First-principles data

| crystal | system | method | remark | result |
|---|---|---|---|---|
| amorphous HfO2 with 6.7 OH per nm² | surface O atom (bonded to 2 Hf, and to Zn of the adsorbate; 1.0 Å below the adsorbate-free surface's top heavy atom) beside the adsorbed product of the step O-H* + ZnEt2 → O-ZnEt* + C2H6, coverage 0.84 per nm² | HSE06 ΔSCF on r2SCAN+rVV10 geometries | its lab check passed, but had no case like this; one small patch, and a learned potential made the glass; the product may have lower forms | BE(O 1s) relative to E_vac of the surface prior to adsorption (single-line experimental calibration) 534.54 eV; ΔBE(O 1s) vs. the substrate peak 0.20 eV |
| Si(111), with one OH on each top Si atom | band of the O-H stretch of hydrogen-bonded OH bonded to Si (2 modes per cell) at the reacting site after the step O-H* + MoO2Cl2 → O-MoO2Cl* + HCl, 1.2 nm² cell | DFT (PBEsol) | an idealized termination; the product may have lower forms | harmonic vibrational frequency (intensity-weighted average) 3374 cm-1 |
| Si-doped Σ13 (510)[001] symmetric tilt grain boundary in fcc Al | one solute atom per 1.22 nm² | DFT (r2SCAN) | not checked against measurements | ΔE_seg,FS from substitutional bulk Al, minimum-energy site on either fracture surface, negative if bound -0.54 eV |
| amorphous In-Ga-Zn oxide (In:Ga:Zn = 3:2:1) | O atom (bonded to 1 In and 2 Ga; 2.92 Å from the defect) at interstitial H (charge -1; as H on metal; nearest metals Ga at 1.7 Å, In at 2.1 Å, In at 2.1 Å, In at 2.9 Å and Ga at 3.2 Å) | LAK on r2SCAN geometries | such values missed their lab check; a learned potential made the glass; usually not the lowest form at this charge | NQCC C_Q for ¹⁷O 4.06 MHz |